First-principles data

an O vacancy in amorphous In-Ga-Zn oxide (In:Ga:Zn = 3:1:1) (mean over sites, Fermi level at the conduction band minimum, against ½O2) was studied in HISS (remark: a learned potential made the glass; not checked against measurements), where its E_form, charge state +2 equals 3.69 eV. Within DFT-r2SCAN, an O atom (bonded to 4 Zn; 3.98 Å from the defect) at interstitial H (charge +1; as a hydroxyl; nearest metals Zn at 2.6 Å, Zn at 2.7 Å, Zn at 2.8 Å, Zn at 3.0 Å and Zn at 3.0 Å) in amorphous Ga-Zn-O with Ga:Zn = 1:5 (remark: not checked against measurements; a learned potential made the glass; includes a lasting rearrangement of the glass; without the cell's charged background, about 0.2 eV higher per unit of positive charge; with the core hole its sign may differ) is found to have an initial-state O 1s core-level shift (CLS) from the mean O binding energy in the defect-free film of 0.32 eV and a ΔE_B(O 1s, initial state) with respect to the same site in the defect-free cell of 0.00 eV.